Calculated properties

- (CH3)2NH adsorbed on the clean Ru(0001) surface, undissociated, 0.99 molecules/nm²: r2SCAN+rVV10 length of the shortest adsorbate-to-surface N-Ru bond 2.23 Å, largest adsorption-induced change in C-N bond length 0.021 Å
- BuNH2 adsorbed on bare RuO2(110), undissociated, 0.85 molecules/nm²: r2SCAN+rVV10 (remark: the slab's magnetism is unchecked; the slab's magnetism is probably much exaggerated) length of the shortest adsorbate-to-surface N-Ru bond 2.16 Å, length of the shortest adsorbate-to-surface H-Ru bond 2.00 Å, N-H(ads)···O hydrogen bond length (shortest, H···O) 2.13 Å, largest adsorption-induced change in C-N bond length 0.030 Å, largest adsorption-induced change in C-H bond length 0.019 Å, largest adsorption-induced change in N-H bond length 0.012 Å
- NH on the bare RuAl(110) surface, undissociated, 1.00 molecules/nm²: vdW-DF2 length of the shortest adsorbate-to-surface N-Ru bond 2.10 Å